{"formula": "NbS8V2W", "sg": "#25", "case": "neutral Vac_S defect (next to 1 V and 2 W), 24 atoms per supercell", "xc": "HSE06+D3(BJ)", "density of electronic states g(E) within roughly 0.4 eV on either side of the Fermi level [states/eV per atom]": 0.142, "degree of spin polarisation around EF [%]": -60.48, "total spin magnetic moment of the cell [μB]": 5.998, "maximum site-projected spin moment [μB]": 1.447}